[GGA-PBE] orthorhombic MnPtNi2 [Pmm2], ε_biax = -1.6% in the (010) plane: first-shell Pt bond distance (max.) = 2.737 angstrom, strain perpendicular to the (010) plane = 1.693 %
[GGA-PBEsol] monoclinic Pt2GeSi [P21/m], ε_biax = +1% in the (001) plane: first-shell Pt bond distance (max.) = 3.063 angstrom, strain perpendicular to the (001) plane = -1.039 %
[GGA-PBEsol] Pt2Ni2SiGe3 [Pm], +1% uniaxial strain along [001]: first-shell Pt bond distance (max.) = 2.926 angstrom, average lateral strain = -0.323 %
[GGA-PBE] monoclinic PtNi3Si4 [Pm], at 7.5 GPa: first-shell Pt bond distance (max.) = 2.740 angstrom, dilatation ΔV/V = -3.995 %
[GGA-PBEsol] orthorhombic PtPdSi2 [Pmn21], uniaxially strained by +1% along [100]: first-shell Pt bond distance (max.) = 2.892 angstrom, average lateral strain = -0.385 %
[r2SCAN meta-GGA] monoclinic Pt8GeSi7 [Pm], ε_biax = -1.5% in the (010) plane: first-shell Pt bond distance (max.) = 2.977 angstrom, strain perpendicular to the (010) plane = 1.838 %
[GGA-PBEsol] orthorhombic FePtPdNi [Pmmm], ε_biax = -3% in the (010) plane: first-shell Pt bond distance (max.) = 2.691 angstrom, strain perpendicular to the (010) plane = 3.400 %
[PBE+D3(BJ)] monoclinic VPt2Se6 [C2/m], ε_biax = -4.5% in the (001) plane: first-shell Pt bond distance (max.) = 2.529 angstrom, strain perpendicular to the (001) plane = 6.282 %